{"formula": "Na₂PO₈Cl", "sg": "P3", "xc": "RPBE", "remark": "doubtful: it relaxed to a cell whose proportions differ from the given one's by over 8%", "mean atomic volume [A^3/atom]": 24.0}
{"formula": "NaLi3H8N4", "sg": "C2", "case": "at 1.5 GPa", "xc": "PET-MAD-S 1.6+D3(BJ) (machine-learned potential)", "softest optical mode frequency at q = 0 (negative if unstable) [cm⁻¹]": -84.95}